Formula	Symmetry	System	Functional	Remark	Result
tetragonal InS (indium monosulfide)	I4/mmm	Fe interstitial	r²SCAN, against HSE06's band edges	-	deepest defect energy level (above the VBM or below the CBM, whichever is closer) 0.19 eV
triclinic As16 S17	P1	As-site Ge	r²SCAN+rVV10, against HSE06's band edges	-	deepest defect energy level (above the VBM or below the CBM, whichever is closer) 0.84 eV; donor level below the CBM 1.69 eV; acceptor level above the VBM 0.84 eV; classical energy barrier to non-radiative capture at the defect 0.68 eV; acceptor PL peak energy 1.20 eV
monoclinic zirconium molybdenum oxide (ZrMoO5)	C2/c	Zn interstitial	r²SCAN, against HSE06's band edges	-	deepest defect energy level (above the VBM or below the CBM, whichever is closer) 0.89 eV
orthorhombic copper molybdenum oxide (Cu2MoO4)	Fddd	Mo-site Zr	r²SCAN, against HSE06's band edges	-	deepest defect energy level (above the VBM or below the CBM, whichever is closer) 1.19 eV
cubic indium aluminum antimonide (In7AlSb8)	F-43m	Cd interstitial	r²SCAN+rVV10, against HSE06's band edges	-	deepest defect energy level (above the VBM or below the CBM, whichever is closer) 0.07 eV
In3GaO6	Ia-3	interstitial C	r²SCAN, against HSE06's band edges	-	deepest defect energy level (above the VBM or below the CBM, whichever is closer) 0.81 eV
InAlN2	Pmc21	Be on Al's site	r²SCAN, against HSE06's band edges	-	deepest defect energy level (above the VBM or below the CBM, whichever is closer) 0.90 eV; dopant acceptor ionisation energy from the valence-band edge 0.90 eV
cubic intermetallic La3Cu3Bi4	I-43d	Zn interstitial	a hydrogen-like model (on r²SCAN+rVV10's band mass)	a hydrogen-like estimate	deepest defect energy level (above the VBM or below the CBM, whichever is closer) 0.02 eV
tetragonal gallium bismuth phosphide (Ga2BiP)	I-42d	Ga-site Li	r²SCAN, against HSE06's band edges	-	deepest defect energy level (above the VBM or below the CBM, whichever is closer) 0.12 eV
wurtzite GaN	P63mc	Zn on Ga's site	r²SCAN, against HSE06's band edges	-	deepest defect energy level (above the VBM or below the CBM, whichever is closer) 0.56 eV; dopant acceptor ionisation energy from the valence-band edge 0.56 eV
PbAs2O6	P-31m	Ge on As's site	a hydrogen-like model (on r²SCAN+rVV10's band mass)	a hydrogen-like estimate	deepest defect energy level (above the VBM or below the CBM, whichever is closer) 0.03 eV; dopant acceptor ionisation energy from the valence-band edge 0.03 eV
orthorhombic Ge1 O8 Sn3	Immm	Sn-site Ga	r²SCAN, against HSE06's band edges	-	deepest defect energy level (above the VBM or below the CBM, whichever is closer) 0.93 eV; dopant acceptor ionisation energy from the valence-band edge 0.93 eV
MgF2	Pbcn	interstitial Mg	r²SCAN, against HSE06's band edges	-	deepest defect energy level (above the VBM or below the CBM, whichever is closer) 2.45 eV
monoclinic As1 Sb3 Te6	P21/m	H interstitial	r²SCAN+rVV10, against HSE06's band edges	-	deepest defect energy level (above the VBM or below the CBM, whichever is closer) 0.04 eV; donor level below the CBM 0.31 eV; acceptor level above the VBM 0.04 eV; E_f(H_i⁺, EF = E_VBM) 1.26 eV
calcium ferrite-type CaAl2O4	Pnma	native Al interstitial	r²SCAN, against HSE06's band edges	-	deepest defect energy level (above the VBM or below the CBM, whichever is closer) 2.38 eV
SiO2	P6222	B on Si's site	r²SCAN, against HSE06's band edges	-	deepest defect energy level (above the VBM or below the CBM, whichever is closer) 3.23 eV; acceptor level above the VBM 3.23 eV; classical energy barrier to non-radiative capture at the defect 0.36 eV; acceptor PL peak energy 1.86 eV
CaIrO3-type magnesium metagermanate	-	Be interstitial	r²SCAN, against HSE06's band edges	-	deepest defect energy level (above the VBM or below the CBM, whichever is closer) 0.54 eV
orthorhombic Mg3V2O8 (magnesium orthovanadate)	Cmce	Mg-site Li	r²SCAN, against HSE06's band edges	-	deepest defect energy level (above the VBM or below the CBM, whichever is closer) 1.11 eV; acceptor level above the VBM 1.11 eV; classical energy barrier to non-radiative capture at the defect 1.56 eV; acceptor PL peak energy 2.69 eV
monoclinic Ag2 Ga1 In1 Se2 Te2	C2	H interstitial	r²SCAN+rVV10, against HSE06's band edges	-	deepest defect energy level (above the VBM or below the CBM, whichever is closer) 0.15 eV; donor level below the CBM 0.15 eV; acceptor level above the VBM 1.00 eV; E_f(H_i⁺, EF = E_VBM) 0.82 eV
trigonal Ga3 O14 Sb1 Si2 Sr3	P321	Mg interstitial	r²SCAN, against HSE06's band edges	-	deepest defect energy level (above the VBM or below the CBM, whichever is closer) 1.32 eV
SrSbSe2F	P4/nmm	interstitial H	a hydrogen-like model (on r²SCAN+rVV10's band mass)	a hydrogen-like estimate	deepest defect energy level (above the VBM or below the CBM, whichever is closer) 0.00 eV; donor level below the CBM 0.00 eV
NaCuS2	Pnnm	P on S's site	r²SCAN+rVV10, against HSE06's band edges	-	deepest defect energy level (above the VBM or below the CBM, whichever is closer) 0.50 eV; donor level below the CBM 0.89 eV
cubic indium gallium antimonide (InGa7Sb8)	F-43m	Ga-site Be	a hydrogen-like model (on r²SCAN+rVV10's band mass)	a hydrogen-like estimate	deepest defect energy level (above the VBM or below the CBM, whichever is closer) 0.02 eV; ionisation energy of the Be acceptor (EA − E_VBM) 0.02 eV
cubic indium aluminum arsenide (InAl3As4)	P-43m	As-site Ge	r²SCAN, against HSE06's band edges	-	deepest defect energy level (above the VBM or below the CBM, whichever is closer) 0.47 eV; acceptor level above the VBM 0.47 eV; classical energy barrier to non-radiative capture at the defect 2.36 eV; acceptor PL peak energy 1.48 eV